First-principles data

sinoite (Si2N2O), N–O defect pair (N_O–O_N), charge -1, spin 1/2, about C1 symmetry, nucleus: Si with 1 O at 1.61 Å and 2 N at 1.75 Å, with the most spin by r²SCAN on HSE06 geometries (remark: this charge is never the stable one) => Voronoi spin population of the atom 0.620 electrons
substitutional tin (Sn_In) with additional fluorine near the a-HfO2/a-In2O3 heterointerface, depth in a-In2O3 = 6.6 Å, relative to interface 1 by HSE06 (remark: one site in one model; the passivant doesn't stay bonded at the defect; this method missed its lab check) => a_iso (17O, atom with the most spin, q = +1) -112.1 MHz